Simulation summary

DD-r2SCAN predicts that the Zr(Si)–Cu(i) pair in alpha-quartz SiO2 [P3_221] (ground-state structure at each charge state q) (remark: the supercell may bias an open shell's anisotropy; not checked against measurements) has a biaxial strain coefficient of the formation energy ((001) plane, tensile strain positive) in charge state +2, Fermi energy at the valence-band maximum of -100 meV/%, a minimum ∂E_form/∂ε over orientations, uniaxial tension along [100] with lateral relaxation, charge state +2, Fermi level at Ev of -149 meV/% and a max. dE_f/dε over orientations (uniaxial stress ∥ [100], tensile ε > 0, q = +2, EF = E_VBM) of 44 meV/%.

r2SCAN predicts that the point defect I(i) in Ni2Al3 [P-3m1] (I_Al plus the kicked-out Al atom, p_I2 = 1 bar, competing compounds not considered) (remark: not checked against measurements; the lowest interstitial has a host atom off its site, which may take a high barrier to reach; in the undisturbed crystal it would dissolve less, bind to vacancies much more strongly and perhaps move faster) has a log₁₀ solubility of I (I/host atomic ratio) at 100 °C of -64.8, a log₁₀ solubility of I (I/host atomic ratio) at 400 °C of -37.9 and a log₁₀ solubility of I (I/host atomic ratio) at 800 °C of -25.3.

r2SCAN+rVV10//rev-vdW-DF2 gives Al(acac)(CH3)2 adsorbed on Al/Cu-terminated θ-CuAl2(101) (acac: acetylacetonate) (remark: the same calculation in rev-vdW-DF2 missed its lab check) an adsorption energy, with more negative values meaning stronger binding of -1.32 eV and an energy of formation from Al(s), CH4(g), H2O(g) and H2(g) of 4.05 eV.

LAK on r2SCAN geometries predicts that Zn2SnO4 (P4122) with Ti on 6.25% of the Zn sites (1.5×10²¹ cm⁻³) (periodic array of neutral dopants, site beside 6 O, at the undoped r2SCAN lattice, site symmetry 2, no spin-orbit coupling) (remark: not checked against measurements) has an EF relative to the CB edge (undoped host, equal number of excess electrons, jellium countercharge) of 1.366 eV.

r2SCAN molecular dynamics predicts that the recoil ejection of Mo from the surface of initially clean Mo(100) with 1.3 S atoms added per nm² (Mo kicked along the outward surface normal with 7.485 eV, bonded by 9 Mo-Mo and 1 Mo-S bonds, 1.42 Å beneath the topmost atom, 0.79 nm² supercell, T = 0 K, single trajectory) has a potential energy gain after 160.99 fs of 6.34 eV and a potential energy gain after 207.7 fs of 6.49 eV.

optB86b-vdW on r2SCAN geometries gives bismuth replacing aluminum in Al3Sc [#221] (remark: not checked against measurements) a solution energy of Bi relative to bulk Bi and bulk Al of 1.65 eV.

DD-r2SCAN + one-dimensional multiphonon theory with HSE06 coupling predicts that the Sc(Si)–V(C) pair in 4H-SiC (hexagonal C site plus cubic (k) Si site, M(q = 0) = 1 μ_B, M(q = -1) = 0 μ_B) (remark: the spin is unsure; a lower electronic state was found; such values missed their lab check badly, and real capture can be far faster) has a direct multiphonon electron capture cross-section at 300 K, charge state 0 of 5.9e-18 cm².

PBEsol on HSE06 geometries gives C on O's site next to Ta on Hf's site in HfO2 [Pca21] (charge 0, spin 1/2, on the O site with 3 Hf at a mean 2.10 Å, about C1 symmetry, nucleus: C with 1 Ta at 1.96 Å and 2 Hf at 2.23 to 2.24 Å, part of the defect and with the most spin) (remark: this charge is never the stable one; the electron may be partly the host's own) a carbon-13 contact hyperfine coupling of 31.5 MHz, a dipolar ¹³C hyperfine coupling constant T (A∥ = a_iso + 2T) of 48.7 MHz and a spin density integrated over the atom's Voronoi cell of 0.611 electrons.

r2SCAN with semicore states predicts that an O atom (bonded to 2 In and 1 Ga at 1.82 to 2.14 Å) in amorphous In-Ga-Zn oxide (In:Ga:Zn = 3:2:1) (defect-free, quenched sample 4) (remark: such values missed their lab check; a learned potential made the glass) has a ¹⁷O quadrupole coupling constant (C_Q) of 5.31 MHz.

HSE06 predicts that In_Hf near the a-HfO2/a-In3GaZn2O8 interface (depth 5.6 Å in a-HfO2 from interface 2, CN(O) = 6, EF at the a-In3GaZn2O8 VBM, chemical potentials from tetragonal In and hcp Hf) (remark: one site in one model; a hybrid's energy for a metal is a doubtful reference; not checked against measurements) has a formation energy, charge state +1 of 6.16 eV, a formation energy, charge state 0 of 7.68 eV and a formation energy, charge state -1 of 8.80 eV.

PBE0-D3(BJ)/SMD//B3LYP-D4 predicts that the reaction H2O2 + Zn(OH)(SH)(H2O)2 → H2O + Zn(OH)(OSH)(H2O)2 in aqueous solution (undissociated species, c = 1 mol/L, pure H2O as implicit solvent only) (remark: checked against only a few measurements) has a free energy of reaction ΔGr (T = 25 °C) of -148.4 kJ/mol.

r2SCAN gives an O atom (bonded to 4 In; 3.60 Å from the defect) at an O vacancy holding one H (charge -1; as H on metal; the missing O was bonded to 3 In and 1 Ga; nearest metals Ga at 1.7 Å, In at 1.9 Å, In at 2.4 Å, In at 2.5 Å and In at 3.6 Å) in amorphous indium-gallium oxide (3:1 In:Ga) (remark: such values missed their lab check; a learned potential made the glass; it may ionize in a larger cell; metals trap two of the electrons, and in HSE06 such forms are almost never as stable as charge +1) a ¹⁷O quadrupole coupling constant (C_Q) of 1.64 MHz and a ηQ of 0.79.